crystal, space group, functional, result
Rb2CaUTe4, P2/m, r2SCAN+rVV10, largest sphere-integrated spin magnetic moment 2.15 μ_B
CaLa2O4, Fd-3m, DFT (r2SCAN), valence-band separation E_v1 − E_v2 0.00 eV
Mn2PtTe6, P-31m, r2SCAN+rVV10, principal EFG component V_zz at the Mn site 1.16 ×10²¹ V/m²; (V_xx − V_yy)/V_zz at the Mn site 0.00; Mn quadrupolar coupling constant C_Q (absolute value) 9.24 MHz; frequency of the uppermost Mn NQR line 2.77 MHz; principal EFG component V_zz at the Te site 19.2 ×10²¹ V/m²; (V_xx − V_yy)/V_zz at the Te site 0.43
SrCaCu2O4, I4/mmm, r2SCAN+U, calculated electronic band gap 0.75 eV
A15 Cr3Ir, -, DFT (r2SCAN), average atomic basin volume of chromium from Bader analysis 10.6 Å3; average atomic basin volume of iridium from Bader analysis 20.6 Å3
KNa3Al4Se6, C2/m, r2SCAN+rVV10, average atomic basin volume of potassium from Bader analysis 21.5 Å3; average atomic basin volume of sodium from Bader analysis 9.6 Å3; average atomic basin volume of aluminum from Bader analysis 9.5 Å3; average atomic basin volume of selenium from Bader analysis 40.7 Å3
Cs4RbNp3O12, I4/mmm, r2SCAN+U, Rb quadrupolar coupling constant C_Q (absolute value) 0.962 MHz; frequency of the uppermost Rb NQR line 0.481 MHz
C14H16ClNO2, P21, r2SCAN+rVV10, NN C–H separation 1.08 Å; NN C–O separation 1.22 Å; NN C–N separation 1.37 Å; d_NN(C–C) 1.39 Å; NN C–Cl separation 1.74 Å